Crystal	Space group	Case	Theory	Result
Pd7Ge	Fm-3m	+2.4% biaxial strain in the (001) plane	rSCAN	density of states within about 0.2 eV of the Fermi energy 1.195 states/eV per atom
HfCuIr2Co2Al2	P-4m2	-	DFT (r2SCAN)	density of states within about 0.2 eV of the Fermi energy 0.333 states/eV per atom
Pt₇Mn	I4/mmm, no. 139	+1% uniaxial strain along [110]	DFT (PBEsol)	density of states within about 0.2 eV of the Fermi energy 1.139 states/eV per atom; spin polarization P close to the Fermi level 23.20 %; maximum atom-resolved spin moment 3.641 μ_B; energy relative to the unstrained structure 1.110 meV/atom; tension-positive uniaxial stress 2.438 GPa
Ni₂TiSi₆	P3̄m1, no. 164	-	DFT (r2SCAN)	density of states within about 0.2 eV of the Fermi energy 0.360 states/eV per atom
PtNi₅Co₄	Amm2, no. 38	+5.4% shear strain between [100] and [001]	DFT (r2SCAN)	density of states within about 0.2 eV of the Fermi energy 0.789 states/eV per atom; spin polarization P close to the Fermi level -64.41 %; maximum atom-resolved spin moment 2.026 μ_B; energy relative to the unstrained structure 13.84 meV/atom; shearing stress (τ) 7.374 GPa
NiTe₂ (nickel ditelluride)	Cmcm, no. 63	-	vdW-DF3-opt2	density of states within about 0.2 eV of the Fermi energy 0.546 states/eV per atom
Sc2Rh4Pd2B	I4/mmm	-	DFT (PBEsol)	density of states within about 0.2 eV of the Fermi energy 0.838 states/eV per atom; G_Hill 82.88 GPa; Hill-averaged Young's modulus 219.0 GPa; C11 343.1 GPa; C12 119.8 GPa; C13 154.6 GPa
NbS₂ (niobium(IV) sulfide)	R3̄m, no. 166	+1.2% biaxial strain in the (0001) plane	HSE06+D3(BJ)	density of states within about 0.2 eV of the Fermi energy 0.561 states/eV per atom; mean Fermi velocity ⟨vF⟩ 4.943 10⁵ m/s
AuCuNi₆	P2/m, no. 10	-	DFT (LDA)	density of states within about 0.2 eV of the Fermi energy 1.584 states/eV per atom; spin polarization P close to the Fermi level -71.96 %; maximum atom-resolved spin moment 0.533 μ_B
InSc₄MgC₂	P6̄m2, no. 187	-	v2-sregTM	density of states within about 0.2 eV of the Fermi energy 0.652 states/eV per atom
Ni₂YSb	P6₃/mmc, no. 194	-	DFT (r2SCAN)	density of states within about 0.2 eV of the Fermi energy 0.709 states/eV per atom
ScPt5Sb	P4/mmm	at 1.5 GPa	DFT (PBEsol)	density of states within about 0.2 eV of the Fermi energy 0.160 states/eV per atom